Computed values

With r2SCAN+rVV10, we obtain for the reaction TiI4 → TiI3* + I* (opening one of the surface's Si-Si bonds) on Si(100)-(2×1), with one H on each dimer atom (1.18 nm² cell) a d(Ti–Si) of the new bond in the product of 2.59 angstrom and a d(I–Si) of the new bond in the product of 2.47 angstrom.